Relaxed structures from a DFT study of interstitial H near the interface of SiO2 on Si(001)

They can include metastable forms and reference structures, such as a clean host or a free molecule. Learned potentials proposed many of the starting structures, and made any amorphous part.

A periodic cell (H13O172Si332, net moment 1 μB), relaxed in HSE06:
517
Lattice="12.1738 12.1738 0 -12.1738 12.1738 0 -0.3008 0.1299 29.8115" pbc="T T T"
O 0.974 8.33 0.034
O 0.975 20.504 0.038
O 5.982 6.083 0.134
Si -2.805 11.263 0.134
Si 9.373 11.264 0.134
O 5.984 18.254 0.132
O -8.351 13.549 0.254
O 3.82 13.551 0.251
Si 2.466 8.959 0.425
Si 2.468 21.129 0.422
O -1.745 10.11 0.509
O -1.742 22.285 0.511
Si -9.904 13.1 0.568
Si 2.268 13.098 0.567
Si 4.492 5.563 0.655
Si -4.703 6.625 0.693
Si -0.442 7.684 0.654
Si -5.046 10.572 0.654
Si 7.13 10.572 0.652
Si -6.872 14.088 0.722
Si 5.298 14.091 0.721
Si 4.495 17.732 0.65
Si -4.706 18.8 0.699
Si -0.438 19.859 0.665
Si -0.264 3.91 0.768
Si -0.265 16.087 0.766
Si -2.61 3.294 0.929
Si -2.609 15.465 0.926
O -2.301 12.495 1.031
O 9.873 12.497 1.032
Si -9.847 10.983 1.702
Si 2.326 10.984 1.707
Si 3.523 7.346 1.841
Si 3.524 19.516 1.837
Si -1.26 9.437 1.943
Si 6.118 12.251 1.947
Si -1.26 21.614 1.948
Si 1.119 2.434 1.975
Si -0.07 5.875 2.006
Si -4.964 8.594 1.952
Si 7.208 8.596 1.955
Si -6.054 12.25 1.951
Si 1.119 14.609 1.971
Si -0.068 18.047 2.01
Si -3.757 4.976 2.061
Si -7.348 15.912 2.079
Si 4.824 15.913 2.08
Si -3.758 17.146 2.06
Si -2.512 13.574 2.243
Si 9.66 13.575 2.244
Si 0.52 10.417 3.184
Si -7.998 11.56 3.162
Si 4.177 11.56 3.164
Si 0.522 22.591 3.185
Si 2.925 3.143 3.329
Si 1.77 6.644 3.274
Si -6.846 8.011 3.252
Si 5.328 8.013 3.256
Si -3.129 9.094 3.348
Si 9.043 9.094 3.349
Si 2.923 15.318 3.329
Si 1.772 18.816 3.276
Si -1.922 5.559 3.407
Si -5.53 16.459 3.425
Si 6.642 16.461 3.424
Si -1.924 17.73 3.405
Si -0.589 1.78 3.467
Si -4.367 12.862 3.456
Si 7.804 12.862 3.455
Si -0.588 13.955 3.465
Si 1.127 8.549 4.556
Si -7.426 9.802 4.638
Si 4.751 9.804 4.644
Si -8.627 13.395 4.571
Si 3.545 13.397 4.572
Si 1.126 20.72 4.556
Si -1.299 3.677 4.704
Si 2.365 4.917 4.733
Si -6.185 6.18 4.651
Si 5.991 6.179 4.652
Si -3.732 10.96 4.684
Si 8.439 10.959 4.683
Si -0.049 12.108 4.737
Si -1.297 15.851 4.704
Si 2.365 17.091 4.737
Si -0.051 24.28 4.739
Si -2.522 7.346 4.776
Si -4.97 14.657 4.802
Si 7.199 14.658 4.799
Si -2.525 19.515 4.773
Si 4.201 5.529 6.047
Si -0.651 7.973 6.028
Si 2.929 9.156 5.983
Si -5.585 10.368 6.015
Si 6.592 10.367 6.022
Si -10.394 12.781 6.024
Si 1.779 12.785 6.026
Si -6.844 14.007 6.028
Si 5.327 14.01 6.029
Si 4.201 17.703 6.049
Si -0.654 20.138 6.025
Si 2.929 21.326 5.981
Si 0.519 4.305 6.052
Si -4.379 6.736 6.065
Si -1.914 11.556 6.056
Si 10.256 11.551 6.056
Si -3.109 15.246 6.087
Si 9.059 15.244 6.084
Si 0.518 16.479 6.056
Si -4.377 18.908 6.068
Si 1.137 2.452 7.367
Si -3.754 4.9 7.412
Si -0.079 6.135 7.391
Si 3.562 7.352 7.382
Si -4.984 8.56 7.407
Si 7.198 8.556 7.415
Si -1.3 9.756 7.422
Si -9.821 10.961 7.382
Si 2.353 10.966 7.384
Si -6.192 12.193 7.381
Si 5.98 12.195 7.381
Si -2.507 13.401 7.402
Si 9.657 13.397 7.4
Si 1.136 14.627 7.374
Si -7.402 15.848 7.384
Si 4.769 15.849 7.388
Si -3.749 17.075 7.417
Si -0.081 18.306 7.397
Si 3.561 19.524 7.384
Si -1.306 21.918 7.418
Si -0.69 1.852 8.733
Si -1.913 5.522 8.739
Si 1.745 6.724 8.745
Si -8.007 11.568 8.744
Si 4.167 11.574 8.747
Si -4.354 12.809 8.732
Si 7.812 12.804 8.739
Si -0.686 14.031 8.749
Si -9.224 15.247 8.736
Si 2.947 15.25 8.744
Si 1.746 18.894 8.749
Si 0.519 22.552 8.745
Si -6.794 7.935 8.77
Si 5.382 7.934 8.769
Si -3.148 9.149 8.759
Si 0.525 10.397 8.756
Si -5.578 16.441 8.756
Si 6.593 16.442 8.758
Si -1.911 17.693 8.754
Si -3.14 21.311 8.776
Si -1.29 3.689 10.088
Si 2.361 4.894 10.101
Si -2.567 7.307 10.109
Si 1.11 8.548 10.082
Si -7.397 9.763 10.114
Si 4.776 9.764 10.109
Si -3.746 10.995 10.098
Si 8.418 10.985 10.105
Si -0.081 12.226 10.118
Si -8.623 13.411 10.081
Si 3.553 13.417 10.09
Si -4.945 14.628 10.107
Si 7.223 14.628 10.111
Si -1.289 15.864 10.111
Si 2.357 17.068 10.114
Si -6.196 18.26 10.128
Si 5.973 18.26 10.129
Si -2.55 19.473 10.139
Si 1.113 20.716 10.087
Si -0.098 24.381 10.088
Si 0.551 4.268 11.45
Si -0.733 7.938 11.416
Si 2.937 9.138 11.426
Si 10.245 11.623 11.445
Si -10.454 12.804 11.44
Si -6.787 14.008 11.428
Si 5.382 14.015 11.442
Si 2.938 21.304 11.435
Si -3.119 3.103 11.453
Si 4.158 5.486 11.507
Si -4.373 6.673 11.497
Si -5.571 10.394 11.456
Si 6.593 10.378 11.469
Si -1.922 11.625 11.453
Si 1.74 12.831 11.481
Si -3.125 15.276 11.471
Si 0.552 16.446 11.476
Si 4.157 17.659 11.516
Si -4.374 18.841 11.51
Si -0.705 20.095 11.452
Si -0.089 6.11 12.744
Si 1.148 2.442 12.834
Si 3.515 7.344 12.826
Si -4.996 8.544 12.774
Si 7.156 8.522 12.799
Si -1.349 9.763 12.758
Si -9.857 10.954 12.752
Si 2.327 10.953 12.762
Si -6.185 12.222 12.82
Si 5.988 12.219 12.819
Si -2.502 13.468 12.818
Si 9.672 13.473 12.805
Si -7.379 15.796 12.823
Si 4.792 15.803 12.846
Si -0.057 18.272 12.81
Si 3.518 19.513 12.842
Si -1.352 21.939 12.752
Si -3.744 4.859 12.905
Si 1.177 14.652 12.889
Si -3.755 17.031 12.928
Si -6.811 7.973 14.147
Si -3.194 9.194 14.103
Si 8.975 9.199 14.093
Si 0.498 10.309 14.082
Si -8.046 11.546 14.111
Si 4.139 11.542 14.122
Si 7.819 12.934 14.14
Si 0.488 22.496 14.078
Si -0.691 1.899 14.2
Si -1.835 5.509 14.163
Si 1.678 6.711 14.155
Si 5.332 7.95 14.184
Si -4.353 12.92 14.155
Si -0.683 14.066 14.207
Si -9.155 15.109 14.194
Si -1.844 17.688 14.193
Si 1.723 18.863 14.237
Si 3.039 15.175 14.288
Si -5.629 16.374 14.285
Si 6.564 16.394 14.27
Si 2.316 4.809 15.338
Si -2.461 7.398 15.414
Si -3.81 11.06 15.421
Si 8.376 11.076 15.395
Si -0.102 12.138 15.41
Si -2.477 19.597 15.431
Si -0.106 24.326 15.409
Si -6.205 6.163 15.473
Si 1.061 8.523 15.543
Si -7.41 9.779 15.523
Si 4.783 9.781 15.544
Si -6.253 18.294 15.507
Si 1.045 20.715 15.541
Si -1.275 3.714 15.62
Si -8.596 13.26 15.61
Si 3.58 13.253 15.623
Si -1.253 15.88 15.628
Si 2.494 17.064 15.593
Si -5.031 14.559 15.749
Si 7.131 14.562 15.74
Si -4.239 6.594 16.633
Si -4.265 18.784 16.63
Si -5.744 10.924 16.749
Si 6.467 10.937 16.747
Si -1.897 11.418 16.707
Si 10.274 11.432 16.704
Si -9.346 9.346 16.798
Si 2.855 9.318 16.808
Si 1.773 12.237 16.804
Si -10.404 12.267 16.8
Si -3.307 3.557 16.874
Si 0.674 4.317 16.881
Si -0.917 8.446 16.858
Si -3.287 15.742 16.874
Si 0.681 16.481 16.922
Si -0.927 20.635 16.868
Si -6.649 13.211 16.985
Si 5.527 13.204 16.987
Si 4.302 17.743 17
O -3.904 5.066 17.11
O -3.842 17.268 17.076
O -1.439 9.937 17.228
O -1.444 22.128 17.238
O -9.857 10.81 17.301
O 2.314 10.776 17.308
H 3.689 4.644 17.483
Si 4.855 5.565 17.518
O 0.444 5.759 17.595
O 0.397 17.919 17.625
H 4.789 16.515 17.694
O -4.332 7.634 17.887
H -2.141 12.296 17.882
H 10.018 12.314 17.872
O -4.469 19.772 17.918
O 1.088 3.319 18.101
O 3.142 8.375 18.13
O -5.306 10.159 18.145
O 6.991 10.205 18.132
O 3.075 20.586 18.134
O -10.893 12.921 18.208
O 1.271 12.897 18.204
O 1.061 15.478 18.151
H -6.26 17.027 18.282
O -2.963 3.114 18.415
O -0.804 7.826 18.362
O -2.975 15.307 18.422
O -0.83 20.006 18.369
Si 4.147 19.47 18.637
Si -0.446 6.33 18.814
Si 4.28 7.427 18.804
Si -5.15 8.682 18.792
Si 7.081 8.757 18.848
Si -0.471 18.516 18.844
O -1.793 5.46 18.927
O -6.635 8.071 18.943
Si 1.601 2.097 19.016
Si 1.588 14.235 19.032
O -1.814 17.652 19.005
O 5.559 8.343 19.196
Si -7.564 13.506 19.204
Si 4.608 13.483 19.206
O 3.198 14.326 19.235
O -8.964 14.364 19.226
Si -2.507 4.167 19.569
Si -2.52 16.332 19.599
O -7.862 12.022 19.821
O 4.331 11.995 19.828
O 3.724 18.895 20.12
O 0.39 6.309 20.174
O -4.345 8.837 20.18
O 7.985 8.88 20.176
O -6.535 14.285 20.184
O 5.634 14.274 20.18
O 0.401 18.523 20.181
O 3.75 6.856 20.256
O 0.793 2.033 20.417
O -3.758 4.68 20.424
O 0.776 14.147 20.428
O -1.416 3.442 20.476
O -1.428 15.575 20.479
O -3.777 16.827 20.455
H -10.049 11.02 20.634
H 2.149 10.982 20.638
O 6.083 17.924 20.792
O -6.086 17.957 20.861
H 2.414 7.947 21.116
O -3.47 11.156 21.127
Si -8.714 11.408 21.083
Si 3.477 11.384 21.092
O -1.585 13.041 21.138
O 10.615 13.09 21.148
O 8.008 13.638 21.085
O -4.166 13.656 21.107
H 2.413 20.129 21.075
Si -0.621 2.243 21.171
O 8.796 11.169 21.175
Si -0.642 14.366 21.17
Si 4.709 18.541 21.379
Si -4.898 4.938 21.512
Si 4.735 6.411 21.484
Si -4.057 9.702 21.515
Si 8.185 9.725 21.541
Si -5.622 14.208 21.515
Si 6.558 14.199 21.503
Si 0.528 6.959 21.642
Si -4.899 17.112 21.554
O 1.655 8.106 21.686
O -7.963 10.125 21.716
Si -3.061 12.615 21.661
Si 9.145 12.652 21.674
Si 0.54 19.14 21.661
O 1.723 20.231 21.734
O 4.226 10.116 21.759
O -0.873 7.625 22.063
O -5.465 15.702 22.108
O 6.73 15.698 22.077
O -0.839 19.858 22.069
O -7.135 7.71 22.2
O 3.36 12.544 22.218
O -8.821 12.554 22.224
O 5.109 7.722 22.33
O -5.45 9.806 22.31
O 6.756 9.841 22.27
O 4.018 17.414 22.3
O 4.019 5.266 22.358
O -2.976 9.033 22.487
O 0.844 5.716 22.628
Si -6.938 9.262 22.601
Si 5.287 9.294 22.639
O -6.309 13.264 22.647
O 5.868 13.271 22.646
O 0.787 17.879 22.64
O -2.969 21.213 22.563
O -0.377 2.702 22.702
O -0.393 14.827 22.698
O -4.406 5.823 22.774
O -4.381 17.994 22.807
O -2.206 4.585 23.211
Si -1.8 8.234 23.218
Si -7.829 13.327 23.23
Si 4.345 13.329 23.221
O -8.255 14.878 23.202
O 3.904 14.874 23.181
O -2.188 16.746 23.216
O -3.125 12.693 23.277
O 9.058 12.77 23.286
Si -1.765 20.416 23.25
Si 3.893 4.25 23.609
Si 3.889 16.425 23.571
Si -1.15 3.545 23.848
Si -1.153 15.679 23.843
Si -3.23 5.65 23.869
Si -3.193 17.818 23.888
O -2.469 7.049 24.102
O -2.409 19.205 24.116
Si 1.108 5.342 24.165
O -0.909 9.147 24.22
O -7.17 9.424 24.202
O 5.075 9.481 24.241
Si 1.086 17.494 24.169
O 2.47 4.514 24.306
O 2.474 16.709 24.275
O -0.873 21.324 24.255
O -0.853 12.417 24.472
O 11.314 12.424 24.49
Si -2.306 13.104 24.597
Si 9.876 13.143 24.616
O -0.074 4.377 24.715
O -7.919 12.64 24.7
O 4.253 12.65 24.695
O -2.055 14.691 24.742
O -0.063 16.487 24.718
O -7.114 16.719 24.694
O 5.055 16.711 24.661
O -2.02 2.55 24.77
O 1.187 6.698 25.02
O -10.463 12.01 24.98
O 1.714 11.998 24.98
O 1.137 18.844 25.037
O 4.821 7.088 25.18
O 4.807 19.237 25.166
O -3.782 5.11 25.278
O -3.746 17.284 25.3
Si -6.731 8.515 25.472
Si 5.47 8.533 25.498
O -5.108 8.505 25.633
Si -11.935 12.167 25.63
Si 0.237 12.154 25.619
O 7.091 8.498 25.665
Si -0.989 9.372 25.831
Si -9.075 12.286 25.778
Si 3.101 12.288 25.775
Si 4.964 5.643 25.879
O -3.084 12.621 25.905
O 9.083 12.658 25.914
Si 4.951 17.792 25.862
Si -0.97 21.556 25.863
O -2.575 9.415 26.12
O -2.557 21.601 26.138
O -0.236 10.742 26.291
O -0.221 22.931 26.317
Si 1.146 7.387 26.475
O 2.282 8.536 26.528
Si 1.138 19.548 26.486
O 2.281 20.691 26.513
O 0.336 1.32 26.593
O -0.287 8.135 26.622
Si -4.09 9.271 26.641
O 0.33 13.477 26.59
Si 8.104 9.28 26.662
O -8.864 11.01 26.74
O 3.324 11.018 26.742
O -0.282 20.316 26.66
Si -4.418 5.077 26.755
O 3.703 5.252 26.787
O -5.89 5.735 26.751
O -4.693 10.762 26.83
O 7.493 10.771 26.831
O -9.248 13.571 26.756
O 2.92 13.574 26.75
Si -4.404 17.259 26.767
O 3.69 17.392 26.767
O -5.869 17.93 26.756
O -7.35 8.995 26.893
O 4.836 9.003 26.916
Si -3.873 12.106 27.194
Si 8.305 12.118 27.201
O -4.707 15.746 27.221
O 7.467 15.735 27.212
Si -8.847 9.487 27.268
Si 3.336 9.498 27.28
Si -10.597 14.109 27.48
Si 1.568 14.098 27.478
O 1.771 3.555 27.633
O 1.404 6.209 27.576
O 1.756 15.719 27.637
O 1.409 18.375 27.588
Si 2.495 5.014 27.819
O -3.445 5.889 27.767
O -4.878 13.226 27.755
O 7.291 13.222 27.777
Si 2.494 17.171 27.817
O -3.435 18.071 27.782
O -3.999 8.48 28.044
O -3.98 20.671 28.07
O -2.843 11.741 28.383
O 9.34 11.747 28.384
Si -4.877 14.695 28.425
Si 7.292 14.698 28.429
Si -3.432 7.158 28.805
Si -3.427 19.338 28.822
O -9.161 9.392 28.856
O 3.017 9.406 28.866
O -10.886 13.401 28.909
O 1.285 13.387 28.907
H -0.168 4.27 29.168
H -6.135 10.488 29.224
H 6.043 10.486 29.222
H -0.17 16.45 29.167
O 3.167 5.177 29.285
O -1.906 7.426 29.345
O -6.27 14.762 29.263
O 5.899 14.772 29.265
O 3.179 17.337 29.276
O -3.611 14.981 29.378
O 8.558 14.992 29.38
O -1.901 19.597 29.36
